Computed values

1. thermal ALD of Mo on Mo(321) using MoO<sub>2</sub>(acac)2 followed by H<sub>2</sub>O, doses: 10 Pa for 2 s then 100 Pa for 10 s, with 5 s purges, acac: acetylacetonate: a mean-field microkinetic model on RPBE//rev-vdW-DF2 (worse than guessing on published processes) (remark: this model missed its lab check; every site acts as a step edge in the model; the precursor already loosens a ligand as it lands; the model has no sink for the precursor's carbon, so any that stays limits growth; saturation is unsure, as dense layers rebuild the surface; no growth of Mo, with solid C favoured; that may be false, as this functional puts deposition too far uphill) net Mo growth per cycle (200 °C) 0.00 atoms/nm², net Mo growth per cycle (300 °C) -0.012 atoms/nm²
2. thermal ALD of MoSi2 on Mo/Si-terminated tetragonal MoSi2(110) from Mo(N(CH3)2)4, then SiHCl3, then H2, doses: 10 Pa for 2 s then 100 Pa for 10 s then 100 Pa for 10 s, with 5 s purges: a mean-field microkinetic model on optB88-vdW//rev-vdW-DF2 (worse than guessing on published processes) (remark: this model missed its lab check; growth from the precursor alone may be false; the model has no sink for the precursor's carbon, so any that stays limits growth; some by-products' volatility is assumed; no growth of MoSi2, with solid Si3N4 favoured; that may be false, as this functional puts deposition too far uphill) net Mo growth per cycle (100 °C) 0.00 atoms/nm², net Si growth per cycle (100 °C) 0.00 atoms/nm²